DFT results

ordered Hf0.5Zr0.5O2 [Pc], interstitial N atom (N_i), ordered alloy, lowest-energy configuration for each charge state; DFT (r2SCAN) (remark: the supercell may bias an open shell's anisotropy; not checked against measurements); algebraically smallest eigenvalue of Pij, the elastic dipole tensor, in the 0 charge state (positive if the crystal expands): 1.7 eV; second-largest principal component of the elastic dipole tensor for charge state 0 (positive if the defect expands the lattice): 10.4 eV; elastic dipole tensor, max. principal value (q = 0, > 0 for expansion): 16.7 eV
monoclinic HfO2 [P21/c], Sr on Hf's site, in its lowest form at each charge; hybrid DFT (HSE06) (remark: not checked against measurements); lowest diagonal component of the elastic dipole tensor in its principal axes, for charge state -2 and a Fermi level at the valence band edge (positive if it swells the crystal): 12.7 eV; middle eigenvalue of the elastic dipole tensor, charge state -2, EF at the valence band maximum (positive for lattice expansion): 18.4 eV; largest principal value of the elastic dipole tensor in charge state -2 with the Fermi level at the VBM (positive for lattice expansion): 26.7 eV
c-In2O3, interstitial Au atom (Au_i), at the global minimum of its migration energy profile; DFT-PBEsol (remark: not checked against measurements); lowest diagonal component of the elastic dipole tensor in its principal axes, for charge state +1 and a Fermi level at the valence band edge (positive if it swells the crystal): 11.9 eV; middle eigenvalue of the elastic dipole tensor, charge state +1, EF at the valence band maximum (positive for lattice expansion): 19.9 eV; largest principal value of the elastic dipole tensor in charge state +1 with the Fermi level at the VBM (positive for lattice expansion): 23.5 eV
4H-CSi, vacancy–N complex (V_Si–N_C), ground-state configuration in each charge state; DD-r2SCAN (remark: not checked against measurements); lowest diagonal component of the elastic dipole tensor in its principal axes, for charge state -1 and a Fermi level at the valence band edge (positive if it swells the crystal): -3.6 eV; middle eigenvalue of the elastic dipole tensor, charge state -1, EF at the valence band maximum (positive for lattice expansion): -1.2 eV; largest principal value of the elastic dipole tensor in charge state -1 with the Fermi level at the VBM (positive for lattice expansion): 5.4 eV
wurtzite AlN, Al-site vacancy (V_Al), ground-state configuration in each charge state; hybrid DFT (HSE06) (remark: not checked against measurements); lowest diagonal component of the elastic dipole tensor in its principal axes, for charge state -3 and a Fermi level at the valence band edge (positive if it swells the crystal): -12.7 eV; middle eigenvalue of the elastic dipole tensor, charge state -3, EF at the valence band maximum (positive for lattice expansion): 22.8 eV; largest principal value of the elastic dipole tensor in charge state -3 with the Fermi level at the VBM (positive for lattice expansion): 22.8 eV
GaInO4Zn [P2/m], Ir replacing Ga (Ir_Ga), no cation disorder, lowest-energy defect geometry at each charge; hybrid DFT (HSE06) (remark: the supercell may bias an open shell's anisotropy; not checked against measurements); algebraically smallest eigenvalue of Pij, the elastic dipole tensor, in the 0 charge state (positive if the crystal expands): 4.4 eV; second-largest principal component of the elastic dipole tensor for charge state 0 (positive if the defect expands the lattice): 6.0 eV; elastic dipole tensor, max. principal value (q = 0, > 0 for expansion): 9.6 eV
beta-N4Si3, P–C complex (P_Si–C_Si), ground-state configuration in each charge state; DFT (r2SCAN) (remark: not checked against measurements); lowest diagonal component of the elastic dipole tensor in its principal axes, for charge state -1 and a Fermi level at the valence band edge (positive if it swells the crystal): -12.4 eV; middle eigenvalue of the elastic dipole tensor, charge state -1, EF at the valence band maximum (positive for lattice expansion): -12.1 eV; largest principal value of the elastic dipole tensor in charge state -1 with the Fermi level at the VBM (positive for lattice expansion): 1.0 eV
Si2N2O [Cmc21], B on Si's site next to interstitial H, in its lowest form at each charge; hybrid DFT (HSE06) (remark: not checked against measurements); algebraically smallest eigenvalue of Pij, the elastic dipole tensor, in the 0 charge state (positive if the crystal expands): -7.3 eV; second-largest principal component of the elastic dipole tensor for charge state 0 (positive if the defect expands the lattice): -4.2 eV; elastic dipole tensor, max. principal value (q = 0, > 0 for expansion): 6.0 eV
wurtzite GaN [P63mc], Sb on N's site, in its lowest form at each charge; DFT (r2SCAN) (remark: not checked against measurements); algebraically smallest eigenvalue of Pij, the elastic dipole tensor, in the 0 charge state (positive if the crystal expands): 29.7 eV; second-largest principal component of the elastic dipole tensor for charge state 0 (positive if the defect expands the lattice): 29.7 eV; elastic dipole tensor, max. principal value (q = 0, > 0 for expansion): 30.8 eV
β-Ga2O3 [C2/m], interstitial Sn, in the lowest form on its migration path; hybrid DFT (HSE06) (remark: a rival form or path lies close; not checked against measurements); lowest diagonal component of the elastic dipole tensor in its principal axes, for charge state +2 and a Fermi level at the valence band edge (positive if it swells the crystal): 22.5 eV; middle eigenvalue of the elastic dipole tensor, charge state +2, EF at the valence band maximum (positive for lattice expansion): 30.2 eV; largest principal value of the elastic dipole tensor in charge state +2 with the Fermi level at the VBM (positive for lattice expansion): 33.9 eV
α-quartz GeO2, interstitial Li atom (Li_i), at the global minimum of its migration energy profile; DFT-PBEsol (remark: not checked against measurements); lowest diagonal component of the elastic dipole tensor in its principal axes, for charge state +1 and a Fermi level at the valence band edge (positive if it swells the crystal): 1.4 eV; middle eigenvalue of the elastic dipole tensor, charge state +1, EF at the valence band maximum (positive for lattice expansion): 1.8 eV; largest principal value of the elastic dipole tensor in charge state +1 with the Fermi level at the VBM (positive for lattice expansion): 2.2 eV
diamond cubic Si, interstitial As atom (As_i), ground-state configuration in each charge state; DFT (r2SCAN); algebraically smallest eigenvalue of Pij, the elastic dipole tensor, in the 0 charge state (positive if the crystal expands): 3.6 eV; second-largest principal component of the elastic dipole tensor for charge state 0 (positive if the defect expands the lattice): 8.0 eV; elastic dipole tensor, max. principal value (q = 0, > 0 for expansion): 24.0 eV
cubic O3Y2, H–H complex (H_i–H_i), ground-state configuration in each charge state; DD-r2SCAN (remark: the pair may not be bound; not checked against measurements); lowest diagonal component of the elastic dipole tensor in its principal axes, for charge state +2 and a Fermi level at the valence band edge (positive if it swells the crystal): 3.3 eV; middle eigenvalue of the elastic dipole tensor, charge state +2, EF at the valence band maximum (positive for lattice expansion): 4.7 eV; largest principal value of the elastic dipole tensor in charge state +2 with the Fermi level at the VBM (positive for lattice expansion): 8.3 eV
corundum (Al2O3), vacancy–F complex (V_O–F_O), at the global minimum of its migration energy profile; DFT-PBEsol (remark: a rival form or path lies close; not checked against measurements); lowest diagonal component of the elastic dipole tensor in its principal axes, for charge state +1 and a Fermi level at the valence band edge (positive if it swells the crystal): -4.6 eV; middle eigenvalue of the elastic dipole tensor, charge state +1, EF at the valence band maximum (positive for lattice expansion): -1.6 eV; largest principal value of the elastic dipole tensor in charge state +1 with the Fermi level at the VBM (positive for lattice expansion): 4.8 eV
monoclinic ZrO2 [P21/c], Mg on Zr's site, in its lowest form at each charge; DD-r2SCAN (remark: not checked against measurements); lowest diagonal component of the elastic dipole tensor in its principal axes, for charge state -2 and a Fermi level at the valence band edge (positive if it swells the crystal): -2.9 eV; middle eigenvalue of the elastic dipole tensor, charge state -2, EF at the valence band maximum (positive for lattice expansion): -0.8 eV; largest principal value of the elastic dipole tensor in charge state -2 with the Fermi level at the VBM (positive for lattice expansion): 7.2 eV
α-quartz SiO2 [P3221], interstitial Si, in its lowest form at each charge; DD-r2SCAN (remark: a doubtful state; depends on the cell's size; not checked against measurements); lowest diagonal component of the elastic dipole tensor in its principal axes, for charge state +4 and a Fermi level at the valence band edge (positive if it swells the crystal): -3.1 eV; middle eigenvalue of the elastic dipole tensor, charge state +4, EF at the valence band maximum (positive for lattice expansion): 0.6 eV; largest principal value of the elastic dipole tensor in charge state +4 with the Fermi level at the VBM (positive for lattice expansion): 4.1 eV